Computed values

crystal  system  functional  remark  lower limit of log10 of the uptake rate on Ru(0001) over that on HfO2 (150 °C)  lower limit of log10 of the uptake rate on Ru(0001) over that on HfO2 (250 °C)  lower limit of log10 of the uptake rate on Ru(0001) over that on HfO2 (350 °C)  upper limit of log10 of the uptake rate on Ru(0001) over that on HfO2 (150 °C)  upper limit of log10 of the uptake rate on Ru(0001) over that on HfO2 (250 °C)  upper limit of log10 of the uptake rate on Ru(0001) over that on HfO2 (350 °C)
bare Ru(0001) vs. a-HfO₂ (6.7 OH/nm²)  initial uptake of HfCl4 after the inhibitor thiophene (100 Pa; a full layer wherever it stays), precursor at 10 Pa  transition-state theory on optB88-vdW//r²SCAN+rVV10 (no better than guessing on published processes)  r2SCAN+rVV10 missed its lab check on sticking probabilities; first steps on ideal surfaces, not a film's selectivity; one patch of a glass that a learned potential made; the limits are for a further step that takes 1 s or no time; this approach missed its lab check on selectivity; uptake on HfO2 may be too high; uptake on Ru(0001) is rough  -8.7  -10.3  -11.3  0.0  -0.1  -0.3